## half-Heusler TiPtSn
DFT-HSE06 results
calculated smallest direct gap: 2.20 eV

## La(OH)3·5H2O (space group Cm)
r2SCAN+rVV10 results
volume: 9.5 Å³ per atom